Computed values

a Σ11(332) grain boundary in Cu with S for its roomy atom
functional: LDA (VASP, on a learned potential's structure, mesh ang: 32)
GB segregation energy E_seg per defect: -0.46 eV

2-fold supercell of the Σ5(210) GB in Cu containing C at interstitial position 3
functional: PET-MAD (a learned potential)
GB segregation energy E_seg per defect: -0.7 eV
interfacial energy of the grain boundary: 0.58 J/m²
excess volume: 0.423 Å

Ru grain boundary on (11-21) with interstitial hole 1 occupied by O
functional: r²SCAN (our DFT code, on a learned potential's structure, mesh ang: 32)
GB segregation energy E_seg per defect: -0.77 eV

Ru grain boundary on (10-13) with interstitial hole 1 occupied by S
functional: PET-MAD (a learned potential)
GB segregation energy E_seg per defect: -0.27 eV
excess volume: 0.461 Å